Crystal; Space group; Case; Functional; Remark; Ideal hydrostatic tensile strength (first peak of the true stress) [GPa]; Engineering mean linear strain at the peak stress [%]
niobium trialuminide (NbAl3); I4/mmm; D0₂₂ structure, hydrostatic tension; PBEsol; not checked against measurements; 22.8; 16